Computed values

| Formula | Space group | Case | Theory | Remark | Result |
|---|---|---|---|---|---|
| trigonal W2C | No. 162 | Mn diffusing by the vacancy mechanism, on the W sublattice, in a pair with one W vacancy | PBEsol on r2SCAN geometries | not checked against measurements; a lower path may be missing; activation energies built on it missed their lab check | migration barrier (along [001]) 2.64 eV; upper bound on the migration barrier (in all three dimensions) 2.72 eV; top of the highest hop in which the guest moves (above the lowest guest-vacancy pair) 1.82 eV |
| tetragonal IrO2 | No. 136 | Ag diffusing by the vacancy mechanism, on the Ir sublattice, in a pair with one Ir vacancy | r2SCAN meta-GGA | not checked against measurements; a structure wasn't relaxed in its final electronic state; activation energies built on it missed their lab check | migration barrier (along [001]) 4.65 eV; upper bound on the migration barrier (in all three dimensions) 4.93 eV; top of the highest hop in which the guest moves (above the lowest guest-vacancy pair) 4.65 eV |
| InP | - | Ni hopping between interstitial positions, path: the lowest for long-range travel, charge 0 | GGA-PBEsol | - | migration barrier 0.65 eV |
| cubic Mo3Si | No. 223 | Y diffusing by the vacancy mechanism, on the Mo sublattice, in a pair with one Mo vacancy | PBEsol on r2SCAN geometries | not checked against measurements; activation energies built on it missed their lab check | migration barrier (along [010]) 4.43 eV; upper bound on the migration barrier (in all three dimensions) 4.48 eV; top of the highest hop in which the guest moves (above the lowest guest-vacancy pair) 4.43 eV |